Computed values

bilayer WSe₂ (0° twist, halfway between AbA BcB and AbA CaC), anions in capital letters, lowest plane first, gate-doped equally from both sides, carrier distribution at 300 K, atoms not allowed to move
functional: rev-vdW-DF2 with spin-orbit coupling
remark: not checked against measurements
electronic free energy relative to AbA BcB stacking with 3×10¹³ holes per cm²: 16.41 meV per unit cell
electronic free energy relative to AbA BcB stacking with 1×10¹³ holes per cm²: 16.49 meV per unit cell
electronic free energy relative to AbA BcB stacking with 0.3×10¹³ holes per cm²: 16.47 meV per unit cell
electronic free energy relative to AbA BcB stacking with no carriers: 16.45 meV per unit cell
electronic free energy relative to AbA BcB stacking with 0.3×10¹³ electrons per cm²: 16.46 meV per unit cell
electronic free energy relative to AbA BcB stacking with 1×10¹³ electrons per cm²: 16.47 meV per unit cell

a bilayer of WSSe (S-W-Se from the bottom) on WSSe (Se-W-S from the bottom) midway between AbA BcB and AbA CaC stacking, sites lettered from the bottom, anions in capitals, doped by two symmetric gates, carriers at 300 K, atoms held fixed
functional: r2SCAN+rVV10
remark: not checked against measurements
electronic free energy relative to AbA BcB stacking with 3×10¹³ holes per cm²: 16.17 meV per unit cell
electronic free energy relative to AbA BcB stacking with 1×10¹³ holes per cm²: 15.63 meV per unit cell
electronic free energy relative to AbA BcB stacking with 0.3×10¹³ holes per cm²: 15.37 meV per unit cell
electronic free energy relative to AbA BcB stacking with no carriers: 15.25 meV per unit cell
electronic free energy relative to AbA BcB stacking with 0.3×10¹³ electrons per cm²: 15.27 meV per unit cell
electronic free energy relative to AbA BcB stacking with 1×10¹³ electrons per cm²: 15.29 meV per unit cell